First-principles data

r²SCANh run on Ba3As2P4N8O6 (P-1), -1.2% uniaxial strain along [001] finished: calculated minimum direct band gap = 5.252 eV, energy difference ΔE with respect to the unstrained lattice = 1.031 meV per atom, σ_uniaxial (tensile > 0) = -2.012 GPa
r²SCAN0 run on Zn2Mg2S3Te (P3m1), 6 GPa finished: calculated minimum direct band gap = 2.152 eV